First-principles data

| Formula | Symmetry | Method | Result |
|---|---|---|---|
| Zr2Si | #140 | r²SCAN | rigidity modulus 95 GPa; E 230 GPa |
| Bi2MoO6(120) (Pca2_1) on 4H SiC(11-20) | - | r²SCAN+rVV10 | interfacial work of separation 1.44 J m⁻²; smallest cross-interface atomic separation 1.64 Å; interface dipole potential step ΔV -0.538 eV |